compound & symmetry & case & theory & result \\
\hline
KTiPBr & R3m & - & LDA & density of electronic states g(E) within roughly 0.2 eV on either side of the Fermi level 0.538 states/eV per atom; average Fermi velocity 0.970 10⁵ m/s; spin polarisation in the vicinity of the Fermi level 87.33 %; maximum atom-resolved spin moment 1.009 μB \\
Hf2CSi & Pmn21 & (100) surface, 6.4 Å film & r²SCAN+rVV10+SOC & calculated band gap E_g 0.00 eV \\